Simulation summary

Formula; Symmetry; Theory; Bulk modulus K [GPa]
LaPd7As2; I4/mmm; r2SCAN meta-GGA; 133